DFT results

Bi2SbSe3 (No. 164)
functional: r2SCAN+D4
elongation of the equilibrium shape: 1
flatness of the equilibrium shape: 3.78
share of the equilibrium shape on its main form of face: 64 %
mean surface energy of the equilibrium shape: 0.27 J/m²
formation energy of a 5 nm particle: -0.276 eV per atom
sphericity of the equilibrium shape: 0.70